Calculated properties

Q: What does MACE-MPA-0 (machine-learned potential) give for BaSr2AlO in P4/mmm (remark: doubtful: the cell and its end members may not have kept one structure)?
A: The energy of mixing from Ba3AlO and Sr3AlO in the Pm-3m structure is 6.977 meV/atom.

Q: What does PBEsol give for the neutral C vacancy (VC) (next to 4 Hf and 2 Ti) in ordered Hf$_{0.2}$Ti$_{0.8}$C in No. 139 (50-atom cell, μ$_i$ = μ$_i$(pure element))?
A: The defect formation energy is 0.66 eV.